[rev-vdW-DF2//PBE0-D3(BJ)] gas-phase reaction CHF3 → CHF2 + F (remark: not checked against measurements): reaction enthalpy at 298 K = 539.7 kJ/mol
[DFT (r2SCAN)] NbAl₃ [I4/mmm, tetragonal], Fᵢ, most stable site, F next to 2 Al and 1 Nb: Bader charge of F = -1.04 e, Bader volume of F = 9.5 Å³
[r2SCAN ΔSCF on r2SCAN+rVV10 geometries] bare Rh(111), Zr atom (bonded to 4 N, and to 3 Rh of the surface) of intact adsorbed Zr(NMe2)4, coverage 1.01 per nm² (remark: its lab check passed, but had no case like this; its calibration, in a metal, may not carry over; less sure for a transition metal in a compound): core-level Zr 3d5/2 binding energy (from the Fermi level, calibrated to one measured line) = 180.02 eV
[RPBE] (314̄4) twin boundary in Mg-type Hf (remark: the same calculation in r2SCAN missed its lab check; may depend on the cell's size): grain boundary energy = 0.917 J/m²
[DFT (r2SCAN)] cubic Sc2O3 [Ia-3], B on O's site (remark: this charge state isn't settled): local moment on the B atom (charge +2, in its PAW sphere) = 0.03 μB, local moment on the B atom (charge 0, in its PAW sphere) = 0.23 μB
[DFT (r2SCAN)] InSb [F4̄3m, cubic], 1/2[11̄0](111) slip, in the glide set (remark: not checked against measurements): unstable stacking fault energy (relaxed only along the normal) = 2246 mJ/m², fraction of the slip at the energy's maximum (relaxed only along the normal) = 0.5, greatest restoring stress (relaxed only along the normal) = 19.80 GPa
[transition-state theory on r2SCAN+rVV10] Au adatom on Au(111), 1.5% biaxial compression (remark: not checked against measurements; only a scale, as the barrier is under 3 kT): rate per path of hopping in the easiest direction (250 °C) = 1.3e+11 s⁻¹, rate per path of hopping in the easiest direction (400 °C) = 2.2e+11 s⁻¹
[harmonic transition-state theory on RPBE//rev-vdW-DF2] SiH₂F₂* → SiH₂F* + F* on the Mo/Si-terminated (110) surface of tetragonal MoSi₂ (remark: it probably has a faster way to split): log10 of the forward rate constant in s⁻¹ (200 °C) = 4.1, log10 of the forward rate constant in s⁻¹ (300 °C) = 5.7, log10 of the forward rate constant in s⁻¹ (400 °C) = 6.8, log10 of the backward rate constant in s⁻¹ (300 °C, per site at unit coverages) = 8.9, log10 of the reaction probability per collision from the gas (300 °C) = -5.9
[RPBE on rescaled r2SCAN geometries] NiSi [Pnma, orthorhombic], unsupported 0.77-nm-thick nanosheet with (100) faces, made, 12 atomic layers, both faces Si-terminated and cut 0.87 Å above the next Ni layer, with 5.4 Cl atoms/nm² adsorbed in an ordered layer on the top face: density of states at the Fermi level (per atom of the conductor) = 0.422 states/(eV atom)
[transition-state theory on HSE06-D3(BJ)//r2SCAN+rVV10 with a ωB97M-V cluster correction] α-cristobalite SiO2(101) with 4.9 single silanols per nm², etch step (*O)3Si(SH) + H2O(g) → (*O)2Si(OH)(SH) + *OH (H2O breaking the Si-O back bond), 1.63 nm² cell (remark: r2SCAN+rVV10 missed its lab check on barriers): log10 of the rate of crossing the barrier in s⁻¹ (from the gas at 1 Torr, per free site, 25 °C) = -21.0, log10 of the rate of crossing the barrier in s⁻¹ (from the gas at 1 Torr, per free site, 250 °C) = -11.4, log10 of the rate of crossing the barrier in s⁻¹ (from the gas at 1 Torr, per free site, 600 °C) = -6.1, log10 of the rate constant of crossing the barrier in s⁻¹ (from the adsorbed state, 25 °C) = -19.3, log10 of the rate constant of crossing the barrier in s⁻¹ (from the adsorbed state, 250 °C) = -6.2, log10 of the rate constant of crossing the barrier in s⁻¹ (from the adsorbed state, 600 °C) = 0.8
[RPBE//r2SCAN+rVV10] uncovered Ti(0001) surface, etch step CHF3(g) → CHF (on 3 Ti) + 2 F (each on 3 Ti) (CHF3 breaking its C-F bond), 1.19 nm² cell (remark: not checked against measurements; its electronic state is in doubt; r2SCAN+rVV10's magnetism here may be an artefact): adsorption energy before reaction (negative if bound) = 0.12 eV, reaction energy (from the separated reactants to the product) = -5.66 eV
[hybrid DFT (HSE06)] Si(110) surface covered with SiO₂, Si dangling bond (backed by three Si, a centre of the Pb family) near the interface, 0.8 Å into the Si from interface 2, Fermi level at the VBM of Si, against H2 molecules (remark: one site in one model; not checked against measurements): formation energy from the H-passivated site (charge +1) = 0.93 eV, formation energy from the H-passivated site (charge 0) = 1.09 eV, formation energy from the H-passivated site (charge -1) = 2.23 eV